Task: estimate the rev-vdW-DF2 result for O absorbed interstitially below the ferromagnetic Co(0001) surface (the most weakly bound atom of an adsorbed layer of 4.2 O atoms/nm² (2 per cell), with the others left on the surface, most stable site 2.15 to 4.3 Å deep).
Answer: largest displacement of a host atom (in the cell, from all its O atoms together) 0.22 Å and strain energy of the host lattice (in the cell, from all its O atoms together) 1.03 eV